Task: estimate the B3LYP-D4/C-PCM with no outer waters result for [Y(C6H4O2)(OH)(H2O)5](aq) (dodecahedral, singlet, ligand bound by 2 phenolic O; ligand, in any protonation state: catecholate).
Answer: shortest bond length from Y to the ligand's phenolic O 2.250 Å, longest bond length from Y to the ligand's phenolic O 2.271 Å, length of the Y–O(H) bond 2.245 angstrom, d_min(Y–OH2) 2.476 angstrom and longest Y–OH2 bond length 2.637 angstrom